Simulation summary

optB88-vdW//rev-vdW-DF2 predicts that MoOF4(ads) on NH-precovered Mo(110) with a NH areal density of 10.7 × 10^14 cm⁻² (1.12 nm² cell) (remark: the same calculation in rev-vdW-DF2 missed its lab check on clean surfaces; it may split as it lands) has a ΔE_ads relative to the clean surface (positive = weaker adsorption) of 1.09 eV.
B3LYP-D4/C-PCM with 12 explicit outer waters predicts that aqueous [Ce(C7H5O2)(H2O)7]²⁺ (capped square antiprismatic, doublet, ligand bound by 2 carboxyl O; ligand, in any protonation state: benzoate) has a Ce–O(ligand carboxyl) bond distance (mean) of 2.594 angstrom, an average Ce–Ow bond distance of 2.621 angstrom, a H-bond count with outer waters (solute as donor) of 14 and a number of hydrogen bonds accepted from outer-sphere water molecules of 7.
r²SCAN predicts that the (010) surface plane of IrSi (Pnma, no. 62) (MnP-type structure, axes b < a < c, 16.3 Å slab, relaxed in the 1×1 cell, cut between atomic planes 1.63 Å apart, with Ir and Si outermost on both sides, for the outermost Si atom) (remark: r2SCAN probably overstates the clean faces' magnetism) has an atomic displacement along the outward surface normal from the bulk-truncated position of -0.10 angstrom, an in-plane displacement from the bulk position of 0.14 angstrom, a QTAIM atomic charge of 1.18 e and a nearest Si–Ir separation of 2.31 angstrom.
harmonic transition-state theory on optB88-vdW//rev-vdW-DF2 predicts that Al(CH3)ClF* dissociation into AlClF* and CH3* on the Al/Ru-terminated RuAl(110) surface (remark: the same calculation in rev-vdW-DF2 missed its lab check on barriers) has a log10 of the forward rate constant in s⁻¹ at 200 °C of 9.7, a log10 of the forward rate constant in s⁻¹ at 300 °C of 10.2, a log10 of the forward rate constant in s⁻¹ at 400 °C of 10.5, a log10 of the reverse reaction rate per site in s⁻¹ at unit coverages and 300 °C of 10.6 and a log10 γ at 300 °C, γ = reaction probability per gas-surface collision of 0.0.